Fe₃NiPbSb₁₂ (No. 148) / r2SCAN / density 7.96 g/cm³ / energy above competing phases 61 meV/atom / cohesive energy 3.04 eV/atom / states at Fermi level 0.36 per eV per atom
AlSiCN (No. 31) / r2SCAN / density 3.24 g/cm³ / energy above competing phases 53 meV/atom / cohesive energy 6.08 eV/atom
Mg2NiGa (P63/mmc) / r2SCAN / density 4.45 g/cm³ / energy above competing phases 30 meV/atom / cohesive energy 2.99 eV/atom / states at Fermi level 0.30 per eV per atom
K₂U₃O₉ (No. 164) / r2SCAN / density 6.75 g/cm³ / energy above competing phases 39 meV/atom / cohesive energy 6.32 eV/atom / states at Fermi level 0.94 per eV per atom